* IrSi (P213), neutral Si vacancy, 32-atom cell, Ir-rich: PW91 (remark: doubtful: it includes the strain energy of another functional's geometry) ΔE_f 0.86 eV
* SiC (P-6m2), (11-20) surface, 9.3 Å film: vdW-DF (remark: doubtful: it includes the strain energy of another functional's geometry) γ_surf 1.86 J m⁻² [observed: SiC (phase not stated): mean surface energy = 2.8 J/m² (ceramic)]
* Cs2SiF6 (Fm-3m), (110) surface, 12.5 Å film: HSE06@PBE calculated band-gap energy 8.47 eV
* BaSrMoO4 (I4mm, tetragonal): PBE length of lattice vector a 3.971 Å, c 13.34 Å, density 6.079 g/cm3, mean nearest-neighbour distance 2.192 Å, Mo–neighbour distance averaged over the 6 closest atoms 2.032 Å
* MoCrSi4 (C2/m, monoclinic): PBEsol length of lattice vector a 8.273 Å, lattice constant b 3.132 Å, c 6.242 Å, density 5.769 g/cm3, mean nearest-neighbour distance 2.519 Å, Mo–neighbour distance averaged over the 10 closest atoms 2.575 Å
* InGaPAs (R3m), neutral In-on-As antisite, under -0.75% of biaxial strain in the (0001) plane (on the ordered crystal's own axes), 28-atom cell: PBE+D3(BJ) calculated largest E_g near the Fermi energy 0.364 eV, calculated E_LUMO − E_HOMO 0.000 eV
* NaFeO2 (P41212), neutral Fe vacancy, 32-atom cell: PBEsol net spin magnetic moment per cell 1.999 Bohr magnetons, largest atomic spin magnetic moment 3.378 Bohr magnetons
* AgCd (Pm-3m, cubic), (110) face, film 4.7 angstroms in thickness: r2SCAN+D3(BJ) (remark: doubtful: it includes the strain energy of another functional's geometry) γ_surf 1.01 J m⁻²